First-principles data

At the r2SCAN+rVV10 level, initially clean Si(100)-p(2×2) with buckled dimers after adsorption of 3.4 H atoms per nm² (lateral cell area of 1.18 nm²) shows a mean atoms-in-molecules (AIM) charge by Bader partitioning for added H with Si coordination number 1 of -0.67 e and a mean bonded H-Si interatomic distance, added H attached to 1 Si of 1.492 angstrom.
At the r2SCAN+rVV10 level, a rearranged form of amorphous SiO2 with F, after adsorbing 0.7 HF per nm² (1.45 nm² cell) (remark: a rebuilt layer, which a real surface needn't reach; one patch of a glass that a learned potential made) shows a mean atoms-in-molecules (AIM) charge by Bader partitioning for added F with Si coordination number 1 of -0.86 e and a mean bonded F-Si interatomic distance, added F attached to 1 Si of 1.566 angstrom.